formula & system & theory & remark & E_des of the gas-phase product [eV] \\
\hline
(101) surface of α-cristobalite SiO2 with 4.9 Q³ silanols per nm² & reaction O-GaMe2* + AcOH → O-GaMe(OAc)* + CH4 (co-reactant's ligand exchange; following O-H* + GaMe3 → O-GaMe2* + CH4; the grafted Ga is bonded to one O and one OH of the surface), 1.63 nm² supercell & HSE06-D3(BJ)//r²SCAN+rVV10 & not checked against measurements; includes a rearrangement after desorption & -0.18 \\
β-Si3N4(0001) surface with 6.0 NH2/nm² and 6.0 NH/nm² & reaction N-H* + Sn(iPr)(NMe2)3 → N-Sn(iPr)(NMe2)2* + HNMe2 (first ligand exchange), 1.50 nm² supercell & HSE06-D3(BJ)//r²SCAN+rVV10 & not checked against measurements; includes a rearrangement after desorption & -0.58 \\